Calculated properties

CoMn₄Ti₅ (space group P4/mmm), (110) surface, 4.2 Å film by DFT (r2SCAN) (remark: doubtful) -> specific surface energy 1.97 J m-2
rutile-type palladium(II) fluoride, (001) surface, 6.9 Å film by DFT (r2SCAN) -> specific surface energy 0.66 J m-2
B₆Nb₂Y (space group P6/mmm), (101̄0) surface, 4.7 Å film by r2SCAN+SOC (remark: doubtful: it includes the strain energy of another functional's geometry) -> specific surface energy 3.85 J m-2
MoTa₂Ti (space group Immm), (010) surface, 6.9 Å film by LDA (VWN) (remark: doubtful: it includes the strain energy of another functional's geometry) -> specific surface energy 2.58 J m-2
Al₂CaCu₂ (space group I4/mmm), (100) surface, 6.2 Å film by HISS (remark: doubtful: it includes the strain energy of another functional's geometry) -> specific surface energy 1.14 J m-2
CuMo₂Ru (space group P4mm), (110) surface, 4.5 Å film by SOGGA (remark: doubtful: it includes the strain energy of another functional's geometry) -> specific surface energy 2.28 J m-2
Co₂Ni₃Pd₂ (space group R3m), (112̄0) surface, 6.4 Å film by EAM (force field) -> specific surface energy 1.85 J m-2
Ge₂In₃Mg₃Ni (space group P6̄2m), (101̄0) surface, 18.8 Å film by r2SCAN+rVV10 -> specific surface energy 0.79 J m-2
Ti3S (space group Cmcm), (010) surface, 9.2 Å film by DFT (LDA) (remark: doubtful: it includes the strain energy of another functional's geometry) -> specific surface energy 2.28 J m-2
MgGa3 (space group Pm-3m), (111) surface, 4.8 Å film by BEEF-vdW (remark: doubtful: it includes the strain energy of another functional's geometry) -> specific surface energy 0.45 J m-2
Al₈In (space group I4/mmm), (100) surface, 4.4 Å film by SevenNet-0 (machine-learned potential) -> specific surface energy 0.73 J m-2
ordered MgS₀.₅Se₀.₅ (space group I4̄2d), (110) surface, 12.3 Å film by DFT (r2SCAN) -> specific surface energy 0.60 J m-2
ordered InP₀.₅As₀.₅ (space group Pca2₁), (100) surface, 3.6 Å film by r2SCAN+SOC (remark: doubtful: it includes the strain energy of another functional's geometry) -> specific surface energy 0.35 J m-2
CrMn₂Ni (space group Fm3̄m), (110) surface, 8.0 Å film by PET-OMat-S (machine-learned potential) -> specific surface energy 2.06 J m-2
Pd₅Se₂ (space group C2/c), (001) surface, 10.9 Å film by mBEEF (remark: doubtful: it includes the strain energy of another functional's geometry) -> specific surface energy 0.54 J m-2
AlBaGa (space group P4/nmm), (100) surface, 6.7 Å film by DFT (r2SCAN) -> specific surface energy 0.74 J m-2
GaLaPd₂ (space group P6₃/mmc), (112̄0) surface, 11.0 Å film by PET-MAD-S 1.6 (machine-learned potential) -> specific surface energy 1.22 J m-2
Ca2Au2Cu (space group Immm), (100) surface, 6.3 Å film by DFT (PBEsol) -> specific surface energy 1.00 J m-2
HoAgTe2 (space group P-421m), (100) surface, 3.5 Å film by MACE-MPA-0 (machine-learned potential) -> specific surface energy 0.50 J m-2
Ba2Sr2P2O (space group I4/mmm), (100) surface, 7.2 Å film by hybrid DFT (HSE06) (remark: doubtful: it includes the strain energy of another functional's geometry) -> specific surface energy 0.87 J m-2
Ag₂Ta₃ (space group I4/mmm), (110) surface, 7.1 Å film by HISS (remark: doubtful: it includes the strain energy of another functional's geometry) -> specific surface energy 2.11 J m-2
H₄PdRb₂ (space group I4/mmm), (100) surface, 12.0 Å film by r2SCAN+rVV10 (remark: doubtful: it includes the strain energy of another functional's geometry) -> specific surface energy 0.28 J m-2
InPu₂Rh₂ (space group P4/mbm), (100) surface, 11.1 Å film by DFT (LDA) -> specific surface energy 1.67 J m-2
FePdRh (space group P4/nmm), (100) surface, 4.0 Å film by PET-OMat-S (machine-learned potential) -> specific surface energy 2.01 J m-2